DFT results

When Pmn21-HfO2 (polar orthorhombic) as a freestanding (110) slab 5 cation layers thick (3.4 × 5.1 × 3.8 Å cell setting, -1.5% equibiaxial strain, adsorbate-free) is calculated with r²SCAN+rVV10 (remark: not checked against measurements), the projection of the mid-slab polar displacement onto its bulk direction, normalized by the bulk magnitude is 103 %, the in-plane cation–anion polar displacement magnitude δ_∥ at the film center is 0.298 Å and the magnitude of the cation off-centring relative to the anions, perpendicular to the surface, at the centre of the film is 0.000 Å. When an unsupported 5-cation-layer (111) slab cleaved from ferroelectric o-ZrO2 (Pca21) (polar axis along c, under +3% biaxial strain, 1 OH⁻ adsorbed on the positive surface and 1 H⁺ on the negative surface per 49 Å² cell) is calculated with r²SCAN+rVV10 (remark: not checked against measurements), the projection of the mid-slab polar displacement onto its bulk direction, normalized by the bulk magnitude is 113 %, the in-plane cation–anion polar displacement magnitude δ_∥ at the film center is 0.221 Å and the cation off-centering with respect to the anion sublattice in the middle of the film, toward the positive face is 0.162 Å.